Computed values

According to r²SCAN, MgScGaO4 (R3m) has a density of 4.29 g/cm³, an energy above competing phases of 50 meV/atom and a cohesive energy of 5.80 eV/atom.
According to r²SCAN, V72CuGe23N24 (Fmm2) has a density of 6.76 g/cm³, an energy above competing phases of 18 meV/atom, a cohesive energy of 5.34 eV/atom and a states at Fermi level of 0.61 per eV per atom.
According to GGA-PBEsol, Ir3Zn (R-3m) has a density of 19.20 g/cm³, an energy above competing phases of 44 meV/atom and a states at Fermi level of 0.89 per eV per atom.
At the r²SCAN level, Tl2MgTe2 (Ibam) shows a density of 6.43 g/cm³, an energy above competing phases of 38 meV/atom and a cohesive energy of 2.69 eV/atom.
According to r²SCAN, BaAg (Pnma) has a density of 5.63 g/cm³, an energy above competing phases of -21 meV/atom, a cohesive energy of 2.72 eV/atom and a states at Fermi level of 0.67 per eV per atom. In the lab, it shows a density of 5.68 g/cm³ (FeB type, X-ray diffraction).
According to r²SCAN, HfIn (P4/mmm) has a density of 11.41 g/cm³, an energy above competing phases of -19 meV/atom, a cohesive energy of 4.64 eV/atom and a states at Fermi level of 0.53 per eV per atom.
According to r²SCAN+U, SrCu2O3 (Cmmm) has a density of 5.50 g/cm³ and an energy above competing phases of 10 meV/atom.
At the r²SCAN+rVV10 level, Cd2Sn2As3N (C2) shows a density of 6.03 g/cm³, an energy above competing phases of 91 meV/atom, a cohesive energy of 3.00 eV/atom and a states at Fermi level of 0.00 per eV per atom.
According to r²SCAN+rVV10, Ga3SiCN3 (Pmn21) has a density of 5.48 g/cm³, an energy above competing phases of 67 meV/atom and a cohesive energy of 5.11 eV/atom.
At the r²SCAN+U level, Cu32Cd15PdO64 (P1) shows a density of 6.76 g/cm³, an energy above competing phases of 20 meV/atom and a states at Fermi level of 0.06 per eV per atom.
At the r²SCAN+rVV10 level, SrAc5Te8 (I-4) shows a density of 7.56 g/cm³, an energy above competing phases of -7 meV/atom, a cohesive energy of 4.87 eV/atom and a states at Fermi level of 0.52 per eV per atom.
At the r²SCAN level, wurtzite InN (P63mc) (no spin) shows a density of 6.86 g/cm³ and a cohesive energy of 3.69 eV/atom. In the lab, InN (P63mc) shows a cohesive energy of 3.86 eV per atom (heats of formation). In the lab, InN (hexagonal, P63mc) shows a density of 6.88 g/cm³ (298 K).
According to r²SCAN, SrAlSiN3 (Pmc21) has a density of 4.18 g/cm³, an energy above competing phases of 18 meV/atom and a cohesive energy of 5.52 eV/atom. Experimentally, SrAlSiN3 (orthorhombic, Cmc21) has a density of 4.145 g/cm³ (calculated from X-ray cell).
At the r²SCAN level, Y2Zn2Te (P-6m2) shows a density of 5.94 g/cm³, an energy above competing phases of -2 meV/atom, a cohesive energy of 3.60 eV/atom and a states at Fermi level of 0.57 per eV per atom.
According to r²SCAN, In5Bi (R32) has a density of 7.80 g/cm³, a cohesive energy of 2.34 eV/atom and a states at Fermi level of 0.47 per eV per atom.
At the r²SCAN+rVV10 level, LiZnCl3 (P-1) (nonmagnetic calculation) shows a density of 2.66 g/cm³ and a cohesive energy of 3.12 eV/atom.